Computed values

At the r²SCAN+rVV10 level, Fm-3m BaO(100) on I41/a BaWO4(001) shows an interfacial work of separation of 0.697 J/m2, a shortest nearest-neighbor distance across the interface of 2.71 Å and an interfacial dipole shift of -1.41 eV. At the r²SCAN level, Zr3AlO (Pm-3m) shows a theoretical density of 6.02 g/cm^3, an energy above the convex hull of competing phases of 156 meV/atom, an atomization energy per atom of 5.97 eV atom⁻¹ and a DOS at the Fermi level of 1.00 per eV per atom. According to r²SCAN+rVV10, a Sn(110)/Na2S(111) stack (remark: this method failed a lab check: work of separation) has an interfacial work of separation of 0.446 J/m2. At the r²SCAN+rVV10 with HSE06 band edges level, the Cd(0001)–ZnWO4(010) interface shows a barrier height ΦBn of 0.391 eV.